Calculations on HfO<sub>6</sub>SnSr<sub>2</sub> (space group P4/mmm) with DFT-PBEsol yield a lattice constant a of 4.089 Å, a lattice parameter c of 8.121 Å, a ρ of 6.950 g cm⁻³ and an avg. NN distance r<sub>NN</sub> of 2.202 Å. With DFT-PBEsol, we obtain for CsCl-type AlIr a lattice constant a of 2.990 Å, a ρ of 13.62 g cm⁻³ and an avg. NN distance r<sub>NN</sub> of 2.589 Å. When it is measured, a = 2.985 Å (B2) and the density is 13.709 g/cm³ (X-ray). Calculations on wurtzite GeSi (under uniaxial strain of -2.4% in the [11-20] direction) with DFT-PBEsol yield a lattice constant a of 3.894 Å, a lattice parameter c of 6.460 Å, a ρ of 4.004 g cm⁻³, an avg. NN distance r<sub>NN</sub> of 2.373 Å, a min. Si–1NN distance of 2.373 Å and a d<sub>max</sub> from Si to its first coordination shell of 2.406 Å. Calculations on Nb<sub>3</sub>S<sub>8</sub>W (space group P-6m2) (ε<sub>biax</sub> = +2% in the (0001) plane) with PBE+D3(BJ) yield a lattice constant a of 3.328 Å, a lattice parameter c of 23.75 Å, a ρ of 5.241 g cm⁻³, an avg. NN distance r<sub>NN</sub> of 2.464 Å, a min. S–1NN distance of 2.446 Å and a d<sub>max</sub> from S to its first coordination shell of 2.476 Å.